DFT results

- Si on Sn's site in free-standing monolayer SnSe (puckered): dielectric-dependent range-separated hybrid r2SCAN (remark: one charge is never the lowest in HSE06 (negative U); an unsure charge correction; such values missed their lab check) transition level above valence band (+2/+1) 0.67 eV, transition level below conduction band (+2/+1) 1.52 eV, transition level relative to the vacuum level (+2/+1) -4.41 eV
- hafnon (HfSiO4), manganese atom occupying a hafnium lattice site (MnHf), spin-polarized, total moment 4 μB at charge state +1 and 3 μB at charge state 0: hybrid DFT (HSE06) (remark: the spin is unsure) transition level above valence band (+1/0) 0.59 eV, transition level below conduction band (+1/0) 6.65 eV
- zircon-type ZrSiO4, defect pair of a silicon vacancy and a fluorine atom occupying an oxygen lattice site (VSi–FO), ground-state structure at each charge state q: hybrid DFT (HSE06) (remark: not checked against measurements) transition level above valence band (0/-3) 2.69 eV, pressure coefficient of the transition level's height above the valence band (0/-3) 14 meV/GPa, pressure coefficient of the transition level's depth below the conduction band (0/-3) 13 meV/GPa
- free-standing 2H-WS2 monolayer containing Si_W beside V_S: r2SCAN+rVV10 + SOC (remark: such values missed their lab check) transition level above valence band (-1/-2) 2.27 eV, transition level below conduction band (-1/-2) -0.56 eV, transition level relative to the vacuum level (-1/-2) -3.46 eV
- monoclinic HfO2 (P21/c), Mg on Hf's site next to S on O's site, in its lowest form at each charge: DD-r2SCAN (remark: its two charges lie on unlike sites or axes; not checked against measurements) transition level above valence band (0/-2) 2.98 eV, pressure coefficient of the transition level's height above the valence band (0/-2) -6 meV/GPa, pressure coefficient of the transition level's depth below the conduction band (0/-2) 13 meV/GPa
- rhombohedral AlLaO3, nickel atom occupying an aluminum lattice site (NiAl), ground-state structure at each charge state q: DD-r2SCAN (remark: not checked against measurements) transition level above valence band (0/-1) 1.82 eV
- tetragonal PbTiO3 (P4mm), interstitial Ar: r2SCAN with HSE06 band edges (remark: the carriers may be the host's own; a lower state may be missing; a charge may not be stable; the host's gap is unsure; the carriers probably lie mostly on the host's atoms; the guest may have taken a host atom's site) transition level above valence band (+4/+2) 0.22 eV, transition level below conduction band (+4/+2) 2.83 eV, transition level above valence band (+2/0) 0.86 eV, transition level below conduction band (+2/0) 2.20 eV
- zinc-blende BP (F-43m), Mn on B's site: r2SCAN with HSE06 band edges (remark: less sure for a partly filled d or f shell; a charge may not be stable; this method missed its lab check) transition level above valence band (0/-1) 1.89 eV, transition level below conduction band (0/-1) 0.08 eV